calcium nitride chloride (P6$_{3}$/mmc, #194), neutral vacancy on the N sublattice, 32-atom simulation cell by GGA-PBEsol (remark: doubtful) → net spin moment of the cell 0.266 μB, largest spin moment on one atom 0.010 μB
wolframite-type nickel molybdate, Zn incorporated on the Ni sublattice, substitution level 1/4 by r2SCAN+rVV10 (remark: not the ground state) → net spin moment of the cell 6 μB, largest spin moment on one atom 1.653 μB
Sn$_{2}$GeSi$_{3}$N$_{8}$ (Cm, #8), C incorporated on the N sublattice (site 1 of 6), substitution level 1/16 by PBEsol+D3(BJ) → net spin moment of the cell 0.960 μB, largest spin moment on one atom 0.423 μB
magnesium orthosilicate (P$\bar{3}$m1, #164), C incorporated on the O sublattice (site 1 of 2), substitution level 1/24 by MGGAC → net spin moment of the cell 2.004 μB, largest spin moment on one atom 0.827 μB
pyrite-type SiN$_{2}$, Cl incorporated on the Si sublattice, substitution level 1/16 by AM05 → net spin moment of the cell 0.997 μB, largest spin moment on one atom 0.271 μB
Cs$_{2}$NaAlF$_{6}$ (Fm$\bar{3}$m, #225), S incorporated on the F sublattice, substitution level 1/24 by PBEsol+D3(BJ) → net spin moment of the cell 1 μB, largest spin moment on one atom 0.442 μB
GeO (Pca21), H substituting for O, 1 in 16 by DFT-LDA → net spin moment of the cell 1 μB, largest spin moment on one atom 0.392 μB
epsilon-gallium selenide, Rh incorporated on the Ga sublattice (site 1 of 2), substitution level 1/16 by TM (remark: doubtful) → net spin moment of the cell 0.222 μB, largest spin moment on one atom 0.137 μB
Ba$_{3}$NiN$_{2}$O (P4/mmm, #123), Cl incorporated on the O sublattice, substitution level 1/4 by r2SCAN+rVV10 (remark: doubtful: the moment doesn't fit the electron count, so bands are partly filled on this k-mesh) → net spin moment of the cell 7.437 μB, largest spin moment on one atom 1.013 μB
HfTiV$_{2}$O$_{8}$ (Imm2, #44), neutral vacancy on the vanadium sublattice (site 1 of 2), 36-atom simulation cell by HSE → net spin moment of the cell 1 μB, largest spin moment on one atom 0.784 μB
PbFCl-type yttrium oxychloride, neutral vacancy on the Y sublattice, 24-atom simulation cell by r²SCAN → net spin moment of the cell 3 μB, largest spin moment on one atom 0.536 μB
B$_{5}$N$_{3}$P$_{2}$ (Imm2, #44), neutral vacancy on the B sublattice (next to 3 N), 70-atom simulation cell by r²SCAN → net spin moment of the cell 1 μB, largest spin moment on one atom 0.234 μB
Ba$_{2}$Ag$_{2}$SeTeF$_{2}$ (P4mm, #99), Bi incorporated on the Se sublattice, substitution level 1/4 by r²SCAN (remark: doubtful) → net spin moment of the cell 0.333 μB, largest spin moment on one atom 0.080 μB
InGa3Al2As6 (P1), neutral As vacancy (site 6 of 6), 24-atom cell by r²SCAN (remark: doubtful) → net spin moment of the cell 0.333 μB, largest spin moment on one atom 0.051 μB
Ba5Pd2Sn (Fmmm), K substituting for Ba (site 3 of 3), 1 in 20 by MS1 (remark: doubtful) → net spin moment of the cell 0.390 μB, largest spin moment on one atom 0.007 μB
H$_{2}$HgNCl (Pmma, #51), neutral vacancy on the N sublattice, 40-atom simulation cell by PBEsol+D3(BJ) → net spin moment of the cell 1 μB, largest spin moment on one atom 0.189 μB
KSrRhH$_{6}$ (F$\bar{4}$3m, #216), neutral vacancy on the Rh sublattice, 36-atom simulation cell by DFT-LDA (remark: doubtful) → net spin moment of the cell 0.000 μB, largest spin moment on one atom 0.000 μB
Ga$_{6}$Al$_{2}$P$_{3}$As$_{5}$ (Pm, #6), neutral vacancy on the As sublattice (site 1 of 5), 32-atom simulation cell by TASK (remark: doubtful) → net spin moment of the cell 0.333 μB, largest spin moment on one atom 0.062 μB
TlZnCl$_{3}$ (C2/m, #12), neutral vacancy on the Zn sublattice, 30-atom simulation cell by r²SCAN → net spin moment of the cell 2 μB, largest spin moment on one atom 0.290 μB
GaAl7P4As4 (P1), neutral P vacancy (site 4 of 4), 32-atom cell by GGA-PBEsol (remark: doubtful) → net spin moment of the cell 0.333 μB, largest spin moment on one atom 0.037 μB
Ag$_{2}$CuAsO$_{4}$ (P1, #1), Hg incorporated on the Ag sublattice (8-fold site), substitution level 1/10 by r2SCAN+D3(BJ) → net spin moment of the cell 1 μB, largest spin moment on one atom 0.396 μB
VNCl$_{4}$ (P$\bar{1}$, #2), neutral N interstitial, 36-atom simulation cell by r2SCAN+D3(BJ) → net spin moment of the cell 3 μB, largest spin moment on one atom 1.651 μB
cubic calcium metasilicate perovskite (Pm$\bar{3}$m, #221), Ti incorporated on the Ca sublattice, substitution level 1/8 by r2SCAN+D3(BJ) → net spin moment of the cell 2 μB, largest spin moment on one atom 1.701 μB
Rb2MnHgCl6 (I4/mmm), Br substituting for Cl, 1 in 18 by optPBE-vdW (remark: not the ground state) → net spin moment of the cell 15 μB, largest spin moment on one atom 4.319 μB
zinc-blende ZnTe, Mn incorporated on the Zn sublattice, substitution level 1/16 by r2SCAN+rVV10 → net spin moment of the cell 5 μB, largest spin moment on one atom 4.461 μB
AlBrI2 (Cm), neutral Al vacancy, 36-atom cell by DD-r2SCANH (remark: doubtful) → net spin moment of the cell 1 μB
RbFeS$_{2}$O$_{8}$ (P$\bar{3}$, #147), neutral vacancy on the S sublattice, 36-atom simulation cell by GGA-PBEsol (remark: not the ground state; doubtful: two programs disagree under PBEsol) → net spin moment of the cell 15 μB
GeHfO$_{3}$ (R3m, #160), Ag incorporated on the Ge sublattice, substitution level 1/7 by r2SCAN+D3(BJ)-ATM → net spin moment of the cell 1 μB, largest spin moment on one atom 0.054 μB
Hg$_{3}$ZrSe$_{2}$Cl$_{6}$ (P2$_{1}$/c, #14), neutral vacancy on the Hg sublattice (site 2 of 2), 24-atom simulation cell by r²SCAN → net spin moment of the cell 2 μB, largest spin moment on one atom 0.520 μB
TlInTiF$_{6}$ (Cm, #8), S incorporated on the F sublattice (site 3 of 4), substitution level 1/24 by r²SCAN → net spin moment of the cell 1 μB, largest spin moment on one atom 0.200 μB
Zr$_{2}$VTe$_{6}$, neutral vacancy on the Te sublattice (next to 3 Zr) in a sheet, 27-atom simulation cell by r²SCAN (remark: doubtful) → net spin moment of the cell 6.094 μB
ZnIn$_{2}$S$_{2}$Se$_{2}$ (P1, #1), P incorporated on the S sublattice (site 2 of 2), substitution level 1/10 by DFT-LDA → net spin moment of the cell 1 μB, largest spin moment on one atom 0.728 μB